{"formula": "reaction Ru(dmpd)2* → Ru(CH3C(CH)CHC(CH2)CH3)(dmpd)* + H* on Ru(0001) precovered with 5.0 H per nm²", "case": "1.59 nm² cell, dmpd: 2,4-dimethylpentadienyl", "xc": "harmonic transition-state theory on RPBE//rev-vdW-DF2", "remark": "the search may have missed a lower arrangement of the layer; the barrier may be too low, as DFT didn't follow the whole path; no saddle, as the path falls straight to the products; may be too fast, as any rise to the separated fragments isn't counted; the reactant is unbound in this method, so this means little", "log10 of the forward rate constant in s⁻¹ at 200 °C": 6.3, "log10 of the forward rate constant in s⁻¹ at 300 °C": 7.4, "log10 of the forward rate constant in s⁻¹ at 400 °C": 8.2}
{"formula": "reaction Rh(acac)(CO)2* + O* → Rh(CH3C(O)CHC(CH2)O)(CO)2* + OH* on Rh(111)", "case": "acac: acetylacetonate", "xc": "harmonic transition-state theory on RPBE//rev-vdW-DF2", "remark": "the barrier may be too low, as DFT didn't follow the whole path", "log10 of the site-normalized forward rate constant in s⁻¹ at unit coverages, 200 °C": 3.6, "log10 of the site-normalized forward rate constant in s⁻¹ at unit coverages, 300 °C": 5.2, "log10 of the site-normalized forward rate constant in s⁻¹ at unit coverages, 400 °C": 6.3, "log10 of the site-normalized backward rate constant in s⁻¹ at unit coverages, 300 °C": 4.9}